DFT results

HfO₂ in the polar orthorhombic Pca2_1 structure with Y replacing 6.25% and Ti replacing 3.12% of the cations, charge-balanced by vacancies on 1.56% of the O sites, zero stress, single Hf₂₉Y₂TiO₆₃ SQS cell, homogeneous polarization switching with polar and spacer layers interchanged / r2SCAN+rVV10 (remark: not checked against measurements) / E_reversed − E_initial (dopants fixed in place): 7.0 meV per formula unit / spontaneous polarization P_s (half the switched charge along c): 49.7 μC/cm2
isolated Cl⁰–Tl⁰ atom pair, lowest-lying state found, taken as positive with the positive pole at Tl / scalar-relativistic r2SCAN / electric dipole moment at an internuclear distance of 0.7 Å: 0.30 D / electric dipole moment at an internuclear distance of 0.8 Å: 1.70 D / electric dipole moment at an internuclear distance of 0.9 Å: 1.18 D / electric dipole moment at an internuclear distance of 1 Å: 0.34 D / electric dipole moment at an internuclear distance of 1.1 Å: -0.44 D / electric dipole moment at an internuclear distance of 1.2 Å: -1.06 D
isolated Si⁰–Bi⁰ atom pair, lowest-energy state found, classical scattering from the repulsive branch, as a function of c.m. collision energy / scalar-relativistic LDA (remark: not checked against measurements) / transport cross section at 100 eV: 4.30 Å² / transport cross section at 300 eV: 2.64 Å² / transport cross section at 1000 eV: 1.41 Å² / transport cross section at 3000 eV: 0.704 Å²
ferroelectric orthorhombic ZrO₂, substitutional Pd on the Zr site / DD-RSH-CAM / lowest stable charge state q: -4 e
gaseous Ta(O)H2⁺, singlet, cation of: dihydridooxotantalum / B2GP-PLYP-D3(BJ)//ωB97X-D3(BJ) / S–T gap E_triplet − E_singlet (without ZPVE): 0.56 eV
clean Ni(111) surface after uptake of 19.2 Cl atoms/nm², cell area 0.62 nm² / r2SCAN+rVV10 (remark: a lower structure may exist; a rebuilt layer, which a real surface needn't reach; from a provisional projection) / mean ICOHP per Cl–Ni bond, added Cl with 2 Ni neighbours: -2.11 eV / mean Cl-Ni bond order (ICOBI) for added Cl bonded to 2 Ni: 0.37
Be-doped wurtzite ZnO with Be on 25% of cation sites, (0001) layer biaxially strained by +2%, one Zn₃₆Be₁₂O₄₈ quasirandom cell, no configurational averaging / DFT (r2SCAN) (remark: not checked against measurements) / unit-cell dimension a: 3.159 Å / cell parameter c: 4.898 Å
aqueous Si-F bond hydrolysis in the fluorinated SiO₂ cluster model Si(OSiH₃)(OH)₂-F with HF assistance, associative pathway, 3 additional explicit waters, etchant concentration 1 mol/L / ωB97M-V/SMD//B3LYP-D4 (remark: this method missed its lab check; the change with temperature is unreliable) / free energy of activation ΔG_act (80 °C, max. rise from reactants or any prior minimum): 87.4 kJ/mol / lg(k/s⁻¹) per bond from Eyring theory at 80 °C and c(etchant) = 1 mol/L: -0.1
β-Si₃N₄, substitutional Al on the Si site complexed with H in an interstitial position, charge 0, C1 symmetry, local vibrational mode: the 3rd highest of 5, a bend or wag of H across its bond to N / DFT (r2SCAN) / KE(defect H)/KE(mode): 0.90 / fraction of the mode's kinetic energy on one N atom 1.06 Å from the defect H atom: 0.04 / angle of the mode eigenvector to the crystallographic c axis at the defect's hydrogen atom: 86 °
elementary step AlH₃Cl* + * → AlH₃* + Cl* on RuAl(100) with Al termination / r2SCAN+rVV10//rev-vdW-DF2 (remark: this method puts whole depositions too far uphill) / ΔE_rxn (species adsorbed separately): 0.53 eV
(2×1)-reconstructed Si(100) surface with each dimer atom capped by one H, C atom (in C10H10Ni; bonded to H and 2 C, and to Si of the surface; one of 2 alike) of reacted NiCp2 (inserted into a surface Si-Si bond), 0.85 nm⁻² coverage / r2SCAN ΔSCF on r2SCAN+rVV10 geometries (remark: its lab check passed, but had no case like this; other products may be lower) / C 1s XPS peak position on a binding-energy scale zeroed at the adsorbate-free surface's vacuum level and calibrated with one measured line: 288.95 eV
N on O's site in amorphous In-Ga-Zn oxide (In:Ga:Zn = 2:1:1), at an O site originally bonded to Ga at 1.79 Å, Zn at 1.93 Å, In at 2.08 Å / HSE06 (relaxed in HSE06) (remark: a learned potential made the glass; not checked against measurements, and a related check on crystals missed; the RPA puts such levels lower in energy; one site in one model) / charge-state transition level (1+/1-) under the CBM: 0.33 eV
BN (space group F-43m), P on B's site, charge +2, no free-carrier scattering, 1e20 defects/cm³ / r2SCAN + T-matrix and Boltzmann transport (remark: this method missed its lab check on dopants that give free carriers) / κ_L (300 K, defect mass perturbation only): 488 W/mK
gas-phase oxidative addition Ru(Me-amd)2(CO) + H2O → RuH(Me-amd)2(OH)(CO), Me-amd: N,N'-dimethylacetamidinate / PW6B95-D3(BJ)//ωB97X-D3(BJ) (remark: the same calculation in ωB97M-V missed its lab check on transition metals' reaction enthalpies) / ΔH_rxn at 298 K: 41.8 kJ/mol
Mg1 O1, substitutional B on the O site, charge state +3, off-site B (interstitial–vacancy-like), free-carrier scattering neglected, defect concentration 1×10²⁰ cm⁻³ / r2SCAN + T-matrix and Boltzmann transport (remark: this method missed its lab check on dopants that give free carriers; the defect's scattering is probably a little low) / lattice thermal conductivity κ_L at 300 K including only the force-constant perturbation of the defect: 34.6 W/mK
a-In–Ga–Zn–O with cation ratio In:Ga:Zn = 3:1:2, O atom (bonded to 1 In, 1 Ga and 1 Zn; 3.61 Å from the defect) at interstitial H (charge -1; as H on metal; nearest metals In at 1.7 Å, In at 3.1 Å, In at 3.3 Å, Ga at 3.6 Å and Zn at 3.7 Å) / DFT (r2SCAN) (remark: such values missed their lab check; a learned potential made the glass; usually not the lowest form at this charge) / ¹⁷O quadrupole coupling C_Q (eQV_zz/h): 5.26 MHz / asymmetry parameter η of the electric field gradient tensor: 0.22
gaseous Al(CH3CH(CH2)CH3)2Br, N₂ bath gas at 100 Pa, reactant at 10 Pa / unimolecular rate theory on PBE0-D3(BJ) (remark: the same calculation in ωB97M-V missed its lab check on main-group rates) / log10(k_tot/s⁻¹) for one-step unimolecular decomposition at 100 °C: -2.2 / log10(k_tot/s⁻¹) for one-step unimolecular decomposition at 200 °C: 1.0 / log10(k_tot/s⁻¹) for one-step unimolecular decomposition at 300 °C: 3.1 / log10(k_tot/s⁻¹) for one-step unimolecular decomposition at 400 °C: 4.6 / T_dec (total one-step unimolecular decomposition rate = 0.01 s⁻¹): 105 °C
tetragonal Sb4 Ta5 (space group I4/m, no. 87), DFT-r2SCAN optimised crystal structure / r2SCAN + Boltzmann transport with a constant mean free path (remark: not checked against measurements) / transverse orbital magnetoresistance ratio averaged over three axes for field times mean free path of 100 T nm: 3.1 % / transverse orbital magnetoresistance ratio averaged over three axes for field times mean free path of 1000 T nm: 84 % / orbital Δρ_∥/ρ_0 averaged over three axes at Bℓ = 100 T·nm: 2.4 % / orbital Δρ_∥/ρ_0 averaged over three axes at Bℓ = 1000 T·nm: 55 %
clean Cu(111) surface, Si atom (bonded to 4 H, and to 2 Cu of the surface) of intact adsorbed SiH4, 1.14 nm⁻² coverage / PBEsol ΔSCF on r2SCAN+rVV10 geometries (remark: its lab check passed, but had no case like this) / binding energy of the Si 2p3/2 photoemission line (zero at the Fermi level, calibrated using one measured line): 100.12 eV
dissociative ionization of gas-phase TiCl₂(NH₂)₂ by electron impact to give TiCl(NH₂)₂⁺ + Cl + 2e⁻ / ωB97M-V//ωB97X-D3(BJ) (remark: not checked against measurements) / thermochemical onset at 0 K: 11.44 eV
pseudomorphic Mg on clean Ti-terminated TiN(111) / rev-vdW-DF2 (remark: the same calculation in r2SCAN+rVV10 missed its lab check on wetting; the slab's magnetism may be an artefact) / energy change per atom on transferring metal from its unstrained bulk to monolayer 1 (negative when it wets): -0.63 eV / energy cost per atom of growing monolayer 2 from strain-free bulk metal: -0.05 eV / energy cost per atom of growing monolayer 3 from strain-free bulk metal: 0.01 eV / Δγ for the first monolayer, bulk-metal reference: -1.30 J/m2 / E_b(1 ML) = (E_slab + N E_atom − E_ML/slab)/N: 2.00 eV
N(CH₃)₂ detachment step on Al–Rh-terminated RhAl(110) (Al(N(CH₃)₂)2(acac)* → Al(N(CH₃)₂)(acac)* + N(CH₃)₂*), acac: acetylacetonate / optB88-vdW//rev-vdW-DF2 (remark: the same calculation in rev-vdW-DF2 missed its lab check) / energy barrier for the surface reaction from the adsorbed initial state: 0.19 eV / transition-state energy referenced to the vapour-phase reactant: -2.12 eV
a-In–Ga–Zn–O with cation ratio In:Ga:Zn = 1:1:4, O atom (bonded to 1 In and 3 Zn at 1.94 to 2.14 Å), melt-quench model no. 4, without defects / r2SCAN with semicore states (remark: such values missed their lab check; a learned potential made the glass) / ¹⁷O quadrupole coupling C_Q (eQV_zz/h): 3.03 MHz
abstraction Si₂H₆(g) + H(g) → SiH₃SiH₂(g) + H₂(g) / r2SCAN-D4//ωB97X-D3(BJ) / ΔH_rxn at 298 K: -73.6 kJ/mol
bare m-HfO₂(1̄11) surface, O atom (bonded to H and C, and to Hf of the surface; donating an H bond to O) of intact adsorbed acetylacetone (enol), 0.76 nm⁻² coverage / r2SCAN on r2SCAN+rVV10 geometries (remark: at best metastable, as a reacted form is lower) / ground-state partial charge on O from Bader analysis: -1.23 e / q_Bader(O) with the core hole (hole charge included): -0.77 e / increase in the adsorbate's Bader electron population with the core hole (an overestimate of the charge transfer): 0.26
SiO₂ (amorphous, surface OH: 4.1 nm⁻²), band of the rock of CH2 bonded to C and Si (mixed with the rock of CH3 bonded to C; one mode per cell) at the reacting site after the step O-H* + Si(nPr)Cl3 → O-Si(nPr)Cl2* + HCl, simulation cell of 1.5 nm² / rev-vdW-DF2 (remark: such values missed their lab check in r2SCAN+rVV10; one small patch, and a learned potential made the glass; the product may have lower forms) / harmonic frequency ω: 794 cm⁻¹
gas-phase dissociation HfCpCl3⁺ → HfCl3⁺ + Cp / ωB97M-V//ωB97X-D3(BJ) (remark: not checked against measurements) / D(0 K): 3.01 eV
Zr2Si (space group I4/mcm), interstitial Zr, in an open site, not as a dumbbell, lowest such form found / PBEsol + dilute-defect thermodynamics with r2SCAN vibrations (remark: not checked against measurements) / log₁₀ of the thermal-equilibrium defect concentration per lattice site at 400 °C at exact stoichiometry: -40.8 / log₁₀ of the thermal-equilibrium defect concentration per lattice site at 400 °C for an 0.2 at.% Si excess: -45.7 / log₁₀ of the thermal-equilibrium defect concentration per lattice site at 400 °C for an 0.2 at.% Zr excess: -34.9
clean Ru(0001) surface, reaction [C2H3O2]* + RuCpEt(CO)2 → [C2H3O2]Ru(C5H5)Et(CO)* + CO (RuCpEt(CO)2 = dicarbonyl(cyclopentadienyl)(ethyl)ruthenium) at a full inhibitor layer of acetic acid (bound by AcOH → C2H3O2* + ½ H2; 7.6 per nm²), less one molecule per cell,, 1.57 nm² slab cell, gas phase at 10 Pa / transition-state theory on rev-vdW-DF2//r2SCAN+rVV10 (remark: not checked against measurements; from a constrained structure, not a true saddle; the final products' energy is unknown; with estimated vibrations) / base-10 logarithm of the per-site net rate in s⁻¹ at 150 °C, assuming no competing reactions: -33.0 / base-10 logarithm of the per-site net rate in s⁻¹ at 250 °C, assuming no competing reactions: -27.3 / base-10 logarithm of the per-site net rate in s⁻¹ at 350 °C, assuming no competing reactions: -23.3
clean Si(001)-2x1, one subsurface As just under the site, reaction SiH2Cl2(g) → SiHCl2* + H* (dissociative adsorption) at the two atoms of one dimer (bare Si and bare Si), surface supercell of 2.36 nm² / RPBE//r2SCAN+rVV10 (remark: not checked against measurements) / adsorption energy prior to reaction, negative for binding: 0.16 eV / E_rxn (product vs. separated reactants): -1.41 eV / energy change from the separated reactants to the product, at the best site located: -1.40 eV
clean Co(0001) surface, Cl atom (in AlCl; bonded to Al) of reacted AlCl3 (split into AlCl (on Co) and 2 × Cl (on Co)), 1.19 nm⁻² coverage / r2SCAN+rVV10 (remark: other products may be lower) / chlorine–aluminum bond length: 2.08 Å / height relative to the topmost heavy atom of the surface before adsorption: 4.0 Å
the gas-phase dissociation ZnMe(CH2tBu) → ZnMe + CH2tBu / PBE0-D3(BJ)//ωB97X-D3(BJ) (remark: not checked against measurements) / ΔE_diss(0 K): 2.88 eV